Simulation summary

a single Ni adatom on bare α-Al2O3(0001) | r2SCAN+rVV10 (remark: functionals disagree on its spin) | nearest-neighbor O distance at the saddle point of the minimum-barrier hop: 1.98 Å | height above the topmost atom of the clean surface at the saddle point of the lowest-barrier hop: 1.74 Å | net Bader charge at the saddle point of the lowest-energy hopping path: 0.01 e | adatom local spin magnetic moment, magnitude, by Hirshfeld analysis at the saddle of the minimum-barrier hop: 1.85 μ_B